Ga5Al3TiO14 (P1, no. 1); DFT-PBEsol; bulk modulus: 217 GPa
Pt7Si2Bi (I4/mmm, no. 139); DFT-r2SCAN; bulk modulus: 199 GPa
dysprosium oxysulfide (P6_3/mmc, no. 194); DFT-r2SCAN; bulk modulus: 133 GPa
Li3Ru2IrAl6 (P-3m1, no. 164); DFT-r2SCAN; bulk modulus: 137 GPa